Calculated properties

compound, space group, functional, formation energy [eV/atom], experiment
MnV2O4, Fd-3m, r2SCAN, -2.48, -
Ca₄SmAsS₄, No. 87, r²SCAN+rVV10, -2.30, -
BiAs, No. 160, r²SCAN+rVV10, -0.05, -
KMgP, No. 129, r2SCAN, -0.81, -
Au, No. 194, r²SCAN+rVV10, 0.10, -
SnTe, P41212, rev-vdW-DF2, -0.27, SnTe (Fm-3m): formation enthalpy -60.7 kJ/mol (298 K)
CsK₅Mg₆F₁₈, No. 63, r²SCAN+rVV10, -3.60, -
Cu3Ta2O8, P-1, r²SCAN+U+rVV10, -2.06, -
Ti₄CuAu₃, No. 38, r2SCAN, -0.38, -
Sr3MnGe2O9, P-3m1, r2SCAN, -2.49, -
Cu₂W₄O₁₃, No. 1, r2SCAN, -1.99, -
La2ZnO4, P42/ncm, r²SCAN+U, -3.13, -
LiNd₅S₈, No. 82, r2SCAN, -2.29, -
NaSiTe₂, No. 2, r²SCAN+rVV10, -0.53, -
La₃Cu₃Bi₄, No. 220, r2SCAN, -0.77, -
LiMn₁₄S₁₄I, No. 82, HSE06, -1.18, -
NaBeAs, No. 194, r²SCAN+rVV10, -0.53, -
Si₁₅BC₁₆, No. 156, r²SCANh, -0.22, -
MgZn₂Cl₆, No. 162, r²SCAN+rVV10, -1.68, -
NbPtAl, No. 63, r2SCAN, -0.81, -
Ga2Mo3O12, P21/c, r²SCAN+U, -1.98, -
Ti₃Co₄Ga, No. 166, r2SCAN, -0.46, -
CsSc3Te5, C2/m, r²SCAN+rVV10, -1.48, -
NaSrSbSe₃, No. 1, r²SCAN+rVV10, -1.27, -
ordered WTeSe₀.₅S₀.₅, No. 14, r²SCAN+rVV10, -0.41, -
LiCuAl₂Ge₄N₈, No. 1, r2SCAN, -0.60, -
NiCoCrNbO6, R-3, r²SCAN+rVV10, -2.12, -
Zr₉Ta₇N₂₄, No. 148, r2SCAN, -1.54, -
Rb₆PbBr₈, No. 148, r²SCAN+rVV10, -1.79, -
Cu₂SeBr, No. 160, rev-vdW-DF2, -0.20, -
Ti₃WO₉, No. 5, r²SCAN+U, -2.92, -
Sc₄C₂SBr, No. 166, r2SCAN, -1.39, -